Calculated properties

formula, space group, case, theory, Pt displacement from the ideal lattice site (smaller of 2 distinct values) [Å], Pt displacement from the ideal lattice site (larger of 2 distinct values) [Å]
orthorhombic nickel monosilicide (NiSi), "Pnma, orthorhombic", "Pt-Pt pair (Pt on Ni's site), MnP type structure, 96-site supercell, 2.74 Å apart, on lattice sites 2.65 Å apart, sharing 3 host neighbours", r2SCAN, 0.02, 0.08